Simulation summary

r2SCAN predicts that InAsO4 [P21/c] has a cell volume per atom of 10.8 Å³ per atom.
r2SCAN predicts that MgTi2O5 [C2/c] has a net spin moment of 0.00 μB per atom.
r2SCAN predicts that Be2PbGeSb4 [I-4] has a bulk modulus K of 52 GPa.
r2SCAN predicts that a Cr3Si-type V3Pt(2 1 1) slab has an E_vac − E_F of 4.11 eV.